First-principles data

TASK run on Ga7N3Sb2As2 [P1] finished: median optical excitation energy = 4.580 eV
MGGAC run on wurtz-stannite Cu2ZnSiS4 finished: median optical excitation energy = 6.819 eV
r2SCAN run on LaBiIn2O6 [No. 31], +1% equibiaxial strain in (010) finished: median optical excitation energy = 7.149 eV
MS2 run on CsIF6 [No. 166] finished: median optical excitation energy = 8.110 eV
r²SCAN+D3(BJ) run on WSCl4 [No. 2] finished: median optical excitation energy = 4.996 eV
HSE06+BSE run on SbGaO2Se [No. 99], -1.5% equibiaxial strain in (001) finished: median optical excitation energy = 4.740 eV
r²SCAN+D3(BJ) run on Hf2TiS5Se [P3m1], on the lattice of Hf2SnS5Se finished: median optical excitation energy = 3.443 eV
r2SCAN run on ordered Cd0.75Hg0.25S [No. 160], +2% equibiaxial strain in (11-20) finished: median optical excitation energy = 5.362 eV, strain energy = 5.192 meV atom⁻¹, mean in-plane stress (negative in compression) = 1.754 GPa
r2SCAN run on CsRbLa2O4 [P-6m2], -1% uniaxial strain along [1-100] finished: median optical excitation energy = 8.991 eV, strain energy = 0.880 meV atom⁻¹, longitudinal stress in uniaxial tension (+) or compression (−) = -1.286 GPa
PBEsol run on AgYS2O8 [No. 12], constrained to the AgInS2O8 lattice finished: median optical excitation energy = 10.52 eV
PBEsol run on SrCa2WN4 [No. 31] finished: median optical excitation energy = 6.054 eV
G0W0+BSE run on CsAgCdSe2 [I-4m2] finished: median optical excitation energy = 5.476 eV
r2SCAN run on Sr3PbTi2O9 [No. 164] finished: median optical excitation energy = 6.966 eV
PBEsol run on La3Cu3Sb4 [I-43d], at 6 GPa finished: median optical excitation energy = 2.155 eV
r2SCAN run on Li2Ge2S3 [No. 12], constrained to the Li2Ge2Se3 lattice finished: median optical excitation energy = 3.594 eV
AK13 run on ZnInAsSe [No. 160], +4.5% equibiaxial strain in (0001) finished: median optical excitation energy = 4.367 eV